r2SCAN gives a nearest-neighbor Ti_Hf–V_Hf pair in orthorhombic HfO2 (hafnium oxide) (space group Pca21) (remark: Ti_Hf–v_Hf can rearrange into a lower defect) a metastable trap level E_t − E_v (2-/3-) of 1.22 eV.
r2SCAN predicts that a V_Zr center in monoclinic ZrO2 (remark: v_Zr can rearrange into a lower defect) has a metastable trap level E_t − E_v (2-/3-) of 1.39 eV and a metastable trap level E_t − E_v (3-/4-) of 1.05 eV.
r2SCAN predicts that Al on Hf's site next to Sc on Hf's site in HfZrO4 (space group Pc) (an ordered alloy) has a metastable trap level E_t − E_v (-/2-) of 0.65 eV.
HSE06 predicts that a F_O center in θ-Al2O3 (space group C2/m) has a metastable trap level E_t − E_v (+/0) of 6.33 eV, a metastable trap depth E_c − E_t (+/0) of 0.24 eV, a metastable trap level E_t − E_v (0/-) of 5.83 eV and a metastable trap depth E_c − E_t (0/-) of 0.73 eV.